Calculated properties

We ran DFT (r2SCAN) on zinc-site aluminum (Al$_{\mathrm{Zn}}$) in CuYZn (P31m, No. 157) (site fraction 1/9) and found that its density of states N(E) averaged over approximately E$_{F}$ ± 0.4 eV is 0.644 states/eV per atom.

When NiS$_{6}$Ti$_{3}$ (R$\bar{3}$, No. 148) is calculated with DFT-PBEsol, the density of states N(E) averaged over approximately E$_{F}$ ± 0.4 eV is 0.431 states/eV per atom.

We ran BEEF-vdW on B2 rhodium aluminide and found that its density of states N(E) averaged over approximately E$_{F}$ ± 0.4 eV is 0.367 states/eV per atom.

We ran DFT-PBEsol on V3WRu2 (Cmmm) and found that its density of states N(E) averaged over approximately E$_{F}$ ± 0.4 eV is 0.943 states/eV per atom, its shear modulus (VRH average) is 121.6 GPa, its Young's modulus (Voigt–Reuss–Hill average) is 317.7 GPa, its Poisson's ratio ν$_{H}$ in the Hill approximation is 0.306, its longitudinal sound velocity v$_{l}$ (polycrystalline) is 6.270 km/s and its transverse elastic wave velocity in the polycrystal is 3.313 km/s.

When a neutral antimony-on-phosphorus antisite defect (Sb$_{\mathrm{P}}$) (next to 6 Ti) in P$_{2}$Sb$_{2}$Ti$_{3}$Zr (P3m1, No. 156) (32-site supercell) is calculated with DFT-PBEsol, the density of states N(E) averaged over approximately E$_{F}$ ± 0.4 eV is 0.427 states/eV per atom.

We ran DFT-PBEsol on neutral interstitial carbon (C$_{\mathrm{i}}$) in C$_{3}$Nb$_{2}$Zr$_{2}$ (R3m, No. 160) (28-site supercell) and found that its density of states N(E) averaged over approximately E$_{F}$ ± 0.4 eV is 0.390 states/eV per atom.

We ran DFT-PBEsol on palladium-site cadmium (Cd$_{\mathrm{Pd}}$) in GaHf$_{4}$Pd (P4/mcc, No. 124) (site fraction 1/4) and found that its density of states N(E) averaged over approximately E$_{F}$ ± 0.4 eV is 1.058 states/eV per atom.

We ran DFT-PBEsol on IrMo$_{4}$NiPt$_{2}$ (Amm2, No. 38) and found that its density of states N(E) averaged over approximately E$_{F}$ ± 0.4 eV is 0.893 states/eV per atom.

We ran DFT (r2SCAN) on a neutral gold vacancy (V$_{\mathrm{Au}}$) (next to 1 Au, 1 In and 6 Sn) in AuCuInSn$_{3}$ (P3m1, No. 156) (36-site supercell) and found that its density of states N(E) averaged over approximately E$_{F}$ ± 0.4 eV is 0.391 states/eV per atom.

We ran SG4 on a neutral nitrogen vacancy (V$_{\mathrm{N}}$) in CHf$_{3}$N$_{3}$Zr (Pm$\bar{3}$m, No. 221) (32-site supercell) and found that its density of states N(E) averaged over approximately E$_{F}$ ± 0.4 eV is 0.287 states/eV per atom.

When Mg$_{4}$Pt$_{2}$Y (P4$_{2}$/mnm, No. 136) is calculated with HISS, the density of states N(E) averaged over approximately E$_{F}$ ± 0.4 eV is 0.406 states/eV per atom.

When Au$_{3}$Ba$_{2}$GeZn$_{4}$ (P$\bar{4}$m2, No. 115) is calculated with hybrid DFT (HSE06), the density of states N(E) averaged over approximately E$_{F}$ ± 0.4 eV is 0.370 states/eV per atom.

We ran HISS on zirconium-site tungsten (W$_{\mathrm{Zr}}$) in HfNScZr$_{2}$ (P2/m, No. 10) (site fraction 1/12) and found that its density of states N(E) averaged over approximately E$_{F}$ ± 0.4 eV is 0.624 states/eV per atom.

We ran TASK on a neutral aluminum-on-rhodium antisite defect (Al$_{\mathrm{Rh}}$) in Al$_{3}$Hf$_{2}$Rh (R$\bar{3}$m, No. 166) (24-site supercell) and found that its density of states N(E) averaged over approximately E$_{F}$ ± 0.4 eV is 0.571 states/eV per atom.

We ran DFT (r2SCAN) on a neutral Co-on-Si antisite in Co4SiGe (Pmc21) (24-atom cell) and found that its density of states N(E) averaged over approximately E$_{F}$ ± 0.4 eV is 0.719 states/eV per atom, its spin polarization P close to the Fermi level is -45.12 %, its total magnetization of the cell is 17.66 μB and its highest spin moment of any atom is 2.073 μB.

We ran TASK on InPt$_{3}$ (P6$_{3}$/mmc, No. 194) and found that its density of states N(E) averaged over approximately E$_{F}$ ± 0.4 eV is 0.645 states/eV per atom.

We ran AM05 on tin-site lead (Pb$_{\mathrm{Sn}}$) (3-fold site) in Co$_{2}$Sn$_{3}$Y$_{3}$ (P$\bar{1}$, No. 2) (site fraction 1/12) and found that its density of states N(E) averaged over approximately E$_{F}$ ± 0.4 eV is 0.706 states/eV per atom.

When Se$_{10}$Sn$_{2}$Ti$_{2}$Zr (C2/m, No. 12) is calculated with DFT (LDA), the density of states N(E) averaged over approximately E$_{F}$ ± 0.4 eV is 0.279 states/eV per atom.

When a neutral nitrogen vacancy (V$_{\mathrm{N}}$) in InN (indium(III) nitride) (I4/mmm, No. 139) (biaxial ε$_{∥}$ = -2.4% on (001), 32 atoms/cell) is calculated with LAK, the density of states N(E) averaged over approximately E$_{F}$ ± 0.4 eV is 0.161 states/eV per atom.

When a neutral zirconium vacancy (V$_{\mathrm{Zr}}$) in Ta$_{2}$Zr (Fd$\bar{3}$m, No. 227) (24-site supercell) is calculated with N12, the density of states N(E) averaged over approximately E$_{F}$ ± 0.4 eV is 1.388 states/eV per atom.

We ran r2SCAN+SOC on Ga$_{8}$Ru$_{3}$Sc$_{3}$Zn (R3m, No. 160) (middle dopant pair) and found that its density of states N(E) averaged over approximately E$_{F}$ ± 0.4 eV is 0.367 states/eV per atom.

When aluminum-site cadmium (Cd$_{\mathrm{Al}}$) (site 1 of 3) in Al$_{2}$Ti (Cmmm, No. 65) (site fraction 1/24) is calculated with BLYP, the density of states N(E) averaged over approximately E$_{F}$ ± 0.4 eV is 0.502 states/eV per atom.

We ran vdW-DF-C09 on O$_{5}$SeTiZr (Pm, No. 6) and found that its density of states N(E) averaged over approximately E$_{F}$ ± 0.4 eV is 0.264 states/eV per atom and its highest spin moment of any atom is 0.000 μB.

When zinc-site cadmium (Cd$_{\mathrm{Zn}}$) (next to 3 Hf, 8 Ni and 3 Zn) in HfNi$_{3}$Zn$_{2}$ (P$\bar{3}$m1, No. 164) (site fraction 1/12) is calculated with DFT-PBEsol, the density of states N(E) averaged over approximately E$_{F}$ ± 0.4 eV is 0.597 states/eV per atom.

We ran BEEF-vdW on a neutral zinc vacancy (V$_{\mathrm{Zn}}$) (site 1 of 2) in Co$_{2}$HfIr$_{2}$TiZn$_{2}$ (P$\bar{4}$m2, No. 115) (32-site supercell) (remark: doubtful: the average over energy may be far from the value at the Fermi level itself, and can even change the other way) and found that its density of states N(E) averaged over approximately E$_{F}$ ± 0.4 eV is 0.483 states/eV per atom.

We ran hybrid DFT (HSE06) on TiTaPtAl3 (Amm2) and found that its density of states N(E) averaged over approximately E$_{F}$ ± 0.4 eV is 0.327 states/eV per atom.

When cobalt-site platinum (Pt$_{\mathrm{Co}}$) (site 1 of 2) in Ca$_{3}$Co$_{2}$O$_{6}$ (R$\bar{3}$c, No. 167) (site fraction 1/8) is calculated with DFT-PBEsol, the density of states N(E) averaged over approximately E$_{F}$ ± 0.4 eV is 0.339 states/eV per atom, the spin polarization P close to the Fermi level is -72.37 %, the total magnetization of the cell is 11 μB and the highest spin moment of any atom is 2.640 μB.

When selenium-site iodine (I$_{\mathrm{Se}}$) in As$_{3}$Sc$_{4}$Se (Cmmm, No. 65) (site fraction 1/4) is calculated with HISS, the density of states N(E) averaged over approximately E$_{F}$ ± 0.4 eV is 0.239 states/eV per atom.

We ran MS1 on a neutral hafnium-on-palladium antisite defect (Hf$_{\mathrm{Pd}}$) (site 1 of 4) in HfPd$_{9}$Sn$_{2}$ (P4/mmm, No. 123) (24-site supercell) and found that its density of states N(E) averaged over approximately E$_{F}$ ± 0.4 eV is 0.423 states/eV per atom.

When BeRu$_{4}$Sn$_{7}$ (Cm, No. 8) (middle dopant pair) is calculated with HSE12s, the density of states N(E) averaged over approximately E$_{F}$ ± 0.4 eV is 0.425 states/eV per atom.

We ran BEEF-vdW on Mo$_{8}$Ta$_{3}$W (P1, No. 1) and found that its density of states N(E) averaged over approximately E$_{F}$ ± 0.4 eV is 0.510 states/eV per atom.

We ran r2SCAN+SOC on magnesium-site calcium (Ca$_{\mathrm{Mg}}$) in MgSn$_{2}$Y (P4/mmm, No. 123) (site fraction 1/8) and found that its density of states N(E) averaged over approximately E$_{F}$ ± 0.4 eV is 0.460 states/eV per atom.